First-principles data

compound & symmetry & system & method & remark & result \\
\hline
bare Mo(110) slab & - & reaction [C2H3N3]* + Mo(CO)6 → [C2H3N3]Mo(CO)5* + CO at a full inhibitor layer of 1,2,4-triazole (bound by triazole → C2H3N3*; 2.6 per nm²), in-plane cell area 1.54 nm², pressure of the gas 10 Pa & transition-state theory on optB88-vdW//r2SCAN+rVV10 & not checked against measurements; from a constrained structure, not a true saddle; with estimated vibrations & log10 of the site-normalized net reaction rate in s⁻¹ at 150 °C, with competing channels neglected -7.3; log10 of the site-normalized net reaction rate in s⁻¹ at 250 °C, with competing channels neglected -6.3; log10 of the site-normalized net reaction rate in s⁻¹ at 350 °C, with competing channels neglected -5.6 \\
monoclinic ZrO$_{2}$ & - & complex formed by interstitial hydrogen and the oxygen vacancy ($\mathrm{H_{i}}$–$\mathrm{V_{O}}$), charge -2, spin 1/2, on the O site with 4 Zr at a mean 2.21 Å, about C1 symmetry, nucleus: O with 3 Zr at 2.05 to 2.15 Å, 5.19 Å from the atom with the most spin & DD-PBE0 on HSE06 geometries & - & ¹⁷O hyperfine coupling (A$_{xx}$ + A$_{yy}$ + A$_{zz}$)/3 -7.69 MHz; ¹⁷O anisotropic hfi parameter (A∥ − a)/2 -1.00 MHz; ¹⁷O quadrupolar coupling constant C$_{Q}$ -0.89 MHz; N↑ − N↓ in the atom's Voronoi cell 0.009 electrons \\
initially bare amorphous Al$_{2}$O$_{3}$ slab with 7.2 O/nm² removed and 2 F added in place of each & - & reaction O(surface) + 2 HF(g) → 2 F(surface) + H2O(g), 1.11 nm² surface cell & rev-vdW-DF2//r2SCAN+rVV10 & not checked against measurements; a rebuilt layer, which a real surface needn't reach; one patch of a glass that a learned potential made; the slab may be too thin & mean reaction energy between zero coverage and this coverage -1.80 eV; average ΔE of reaction over the coverage range from 5.4 per nm² to the present coverage -1.37 eV \\
AlZr & #63 & native aluminum interstitial ($\mathrm{Al_{i}}$) & DFT-r2SCAN & another form has nearly the same energy & defect relaxation volume (192-site supercell) 19.4 Å^3; shortest defect–Al distance 2.43 Å \\
orthorhombic HfO$_{2}$ (Pca21, No. 29) with 6.25% of its cations replaced by Y, one (001) cation plane being filled before the adjacent one is started, and 1.56% of its O sites left vacant to balance the charge & - & unstressed Hf$_{30}$Y$_{2}$O$_{63}$ supercell, single-domain, long axis labelled 1, positive 3 along the polarization relative to the fluorite parent phase & DFT (LDA) & not checked against measurements & second-order elastic constant C44 89 GPa; second-order elastic constant C55 91 GPa; second-order elastic constant C66 130 GPa \\
lanthanum interstitial in amorphous Si$_{3}$N$_{4}$ & - & ground-state site in each structural model, averaged over models & PBEsol on r2SCAN geometries & not checked against measurements; a learned potential made the glass; the guest binds to a flaw of the glass in some cells; charge or spin leaves the guest in some cells & E(0/1+) - E$_{VBM}$ 2.41 eV \\
EtI adsorbed on amorphous SiO2 with 2.1 OSiMe3 and 2.1 OH per nm² & - & coverage 0.69 per nm², intact & rev-vdW-DF2//r2SCAN+rVV10 & not checked against measurements; distant slab atoms move, so it may depend on the cell's size; one small patch, and a learned potential made the glass; the surface is metastable, as it has a lower form & adsorption energy, defined as E(adsorbate/surface) − E(surface) − E(free adsorbate) -0.44 eV \\
the reaction SiH3SiH2* → SiH3* + SiH2* on Si-terminated PtSi(011) (axes b < a < c) & - & - & rev-vdW-DF2 & not checked against measurements & ΔE of reaction with adsorbates at infinite separation -0.44 eV \\